DFT results

compound  symmetry  case  method  remark  result
tetragonal Cu2ZnO4  I4_1/a  (001) in-plane biaxial strain of -1.2%  r2SCAN meta-GGA  -  energy relative to the unstrained cell 2.665 meV/atom; mean in-plane stress, positive in tension -3.626 GPa
rhombohedral chromium(III) selenide  -  (0001) in-plane biaxial strain of -2%  SevenNet-l3i5 (machine-learned potential)  -  energy relative to the unstrained cell 5.374 meV/atom; mean in-plane stress, positive in tension -2.112 GPa
rock-salt YN  Fm-3m  +1% uniaxial strain along [001]  PET-OMAD-S (machine-learned potential)  -  energy relative to the unstrained cell 1.272 meV/atom; uniaxial stress, positive in tension 2.814 GPa
GeSi7  Cm  -1.6% biaxial strain in the (010) plane  MACE-MPA-0 (machine-learned potential)  -  energy relative to the unstrained cell 6.018 meV/atom; mean in-plane stress, positive in tension -2.937 GPa
rhombohedral La5Y3Sb8  R-3m  (0001) in-plane biaxial strain of +0.75%  vdW-DF3-opt1  -  energy relative to the unstrained cell 0.766 meV/atom; mean in-plane stress, positive in tension 0.597 GPa
B2 PdAl  Pm-3m  (001) in-plane biaxial strain of +1.6%  DFT-LDA  doubtful: the k-mesh, or the interpolation on it, may be too coarse  energy relative to the unstrained cell 1.825 meV/atom; mean in-plane stress, positive in tension 1.905 GPa
AgH2OCl  Pmma  -1% biaxial strain in the (001) plane  PET-MAD-S 1.6 (machine-learned potential)  -  energy relative to the unstrained cell 0.264 meV/atom; mean in-plane stress, positive in tension -0.300 GPa
rhombohedral BeCu4S5  R3m  (11-20) in-plane biaxial strain of +1%  MACE-MPA-0 (machine-learned potential)  -  energy relative to the unstrained cell 1.336 meV/atom; mean in-plane stress, positive in tension 1.235 GPa
trigonal Gd2CN2O2  P-3m1  +1.5% (0001) biaxial strain, out-of-plane dimension fixed  PET-OMat-S (machine-learned potential)  -  energy relative to the unstrained cell 4.735 meV/atom; mean in-plane stress, positive in tension 3.337 GPa
orthorhombic dicobalt carbide (Co2C)  Pnnm  uniaxial [001] strain of +1.6%, laterally clamped  SevenNet-l3i5 (machine-learned potential)  -  energy relative to the unstrained cell 2.659 meV/atom; uniaxial stress, positive in tension 5.820 GPa
Ga5P3As2  C2  +2.25% shear strain between [010] and [001]  r2SCAN meta-GGA  -  energy relative to the unstrained cell 2.298 meV/atom; shear stress 1.534 GPa
8H-silicon carbide  -  (11-20) in-plane biaxial strain of -0.8%  CHGNet 0.3.0 (machine-learned potential)  -  energy relative to the unstrained cell 1.022 meV/atom; mean in-plane stress, positive in tension -1.998 GPa
orthorhombic In3PAs2  Imm2  (001) in-plane biaxial strain of +1.6%  GFN1-xTB (tight binding)  -  energy relative to the unstrained cell 2.298 meV/atom; mean in-plane stress, positive in tension 0.841 GPa
tetragonal Ag12CuIn3  P4/mmm  uniaxial [110] strain of +2.4%, laterally clamped  r2SCAN meta-GGA  doubtful  energy relative to the unstrained cell 4.552 meV/atom
hexagonal In3AuAl3Ge2  P-62m  +2.4% (10-10) biaxial strain, out-of-plane dimension fixed  r2SCAN meta-GGA  doubtful  energy relative to the unstrained cell 10.68 meV/atom
monoclinic Ga3Al3Sb2PAs3  Cm  ε_[100] = +3%, uniaxial  PET-MAD-S 1.6+D3(BJ) (machine-learned potential)  -  energy relative to the unstrained cell 6.474 meV/atom; uniaxial stress, positive in tension 2.942 GPa
HfRuRhIn  P-43m  +3% biaxial strain in the (111) plane  GAM  -  energy relative to the unstrained cell 31.12 meV/atom; mean in-plane stress, positive in tension 9.914 GPa
monoclinic MgPbSn2Se4  P2/m  +3.6% shear, axes [100] and [010]  r2SCAN meta-GGA  -  energy relative to the unstrained cell 2.988 meV/atom; shear stress 1.018 GPa
tetragonal magnesium orthogermanate (Mg2GeO4)  I-42d  (001) in-plane biaxial strain of +1.5%  DFT (PBEsol)  -  energy relative to the unstrained cell 1.979 meV/atom; mean in-plane stress, positive in tension 1.824 GPa
hexagonal aluminum diboride (AlB2)  P6/mmm  uniaxial [1-100] strain of +2%, laterally clamped  PET-OMat-S (machine-learned potential)  -  energy relative to the unstrained cell 5.500 meV/atom; uniaxial stress, positive in tension 10.20 GPa
tetragonal TiNbCu4Al2  P4/mmm  (001) in-plane biaxial strain of +2%  r2SCAN meta-GGA  doubtful  energy relative to the unstrained cell 4.788 meV/atom
monoclinic Ba4Sr3MgGe4  Pm  +2.25% (001) biaxial strain, out-of-plane dimension fixed  DFT (PBEsol)  doubtful: two programs disagree under PBEsol  energy relative to the unstrained cell 6.449 meV/atom
Nb3Co2NiSi3  P3m1  -1% uniaxial strain along [0001]  SevenNet-l3i5 (machine-learned potential)  -  energy relative to the unstrained cell 0.260 meV/atom; uniaxial stress, positive in tension -0.521 GPa
Ti2Br3ClI2  Pm  +3% shear strain between [001] and [010]  r2SCAN+D3(BJ)  -  energy relative to the unstrained cell 0.484 meV/atom; shear stress 0.169 GPa